With DFT (PBEsol), we obtain for a neutral Cr-on-Pd antisite (site 2 of 5) in tetragonal GaPd14Cr (P4/mmm) (32-atom supercell, referenced to the pure elements) a formation energy E_f of -0.01 eV.

Calculations on substitutional As on the Si site in hexagonal Co3Si (P63/mmc) (substitution level 1/6) with DFT (PBEsol) yield an electronic density of states near the Fermi level (within about 0.4 eV) of 1.336 states/eV per atom.

Calculations on tetragonal Al5CuNi3Ir(110) surface (P4mm) (film thickness 6.2 Å) with r2SCAN+rVV10 yield a surface energy per unit area of 1.94 J m-2.

Calculations on the (110) surface of Hf5Ru4In (P4/mmm) (4.5 Å film) with HSE06 hybrid DFT (remark: doubtful: it includes the strain energy of another functional's geometry) yield a surface energy per unit area of 2.05 J m-2.

With EV93, we obtain for double perovskite PtLa2MgO6(010) surface (film thickness 11.3 Å) an electron affinity of 3.84 eV.

Calculations on TiTaMn (I4mm) with DFT (PBEsol) yield a V/N of 14.5 Å³ per atom.

With r2SCAN+SOC, we obtain for tetragonal ZnPdSrGe2 (I-4m2) a ΔHf of -0.59 eV atom⁻¹.

Calculations on cubic ordered In0.125Ga0.75Al0.125N (F-43m) with DD-r2SCANH yield a calculated max. energy gap near EF of 2.977 eV and a calculated HOMO-LUMO gap of 2.977 eV.

With DFT (PBEsol), we obtain for a neutral Cs-on-Rb antisite in cubic HgRbCsTe (F-43m) (calculated in a cell of 32 atoms) a calculated max. energy gap near EF of 1.828 eV and a calculated HOMO-LUMO gap of 1.828 eV.

Calculations on rhombohedral SnInAg(11-20) surface (R3m) (film thickness 8.4 Å) with BEEF-vdW yield an electronic density of states near the Fermi level (within about 0.2 eV) of 0.389 states/eV per atom.

With r2SCAN+D3(BJ), we obtain for substitutional Mg on the As site (next to 3 Pd and 6 Y) in trigonal PdYAs (P31m) (substitution level 1/9) a substitutional energy of 4.24 eV.

Calculations on a neutral Ti-on-Sr antisite in cubic TiCuSrH6 (F-43m) (calculated in a cell of 36 atoms) with BLYP yield an electronic density of states near the Fermi level (within about 0.4 eV) of 0.261 states/eV per atom, a spin polarization near the Fermi level of 41.96 %, a total magnetic moment per cell of 6 μ_B and a largest local spin magnetic moment μ_spin of 2.229 μ_B.

With HSE03, we obtain for orthorhombic Zn2MnN3(100) surface (Cmc21) (film thickness 14.1 Å) (remark: not the ground state; doubtful: this k-mesh is coarse for a metal) an electron affinity of 4.37 eV.

Calculations on Te substituting for Bi in SrZnBiF (P4/nmm) (1 in 8) with SG4 (remark: doubtful) yield a substitutional energy of -0.59 eV.

Calculations on substitutional Ta on the Zr site (site 2 of 2) in orthorhombic Zr2HfSc (Pnma) (substitution level 1/16) with PET-OMat-S (machine-learned potential) yield a substitutional energy of 0.56 eV.

Calculations on a neutral Mo-on-Ag antisite (site 2 of 2) in monoclinic AlAg2PtMo12 (P2/m) (calculated in a cell of 32 atoms) with DFT (PBEsol) yield an electronic density of states near the Fermi level (within about 0.4 eV) of 0.774 states/eV per atom.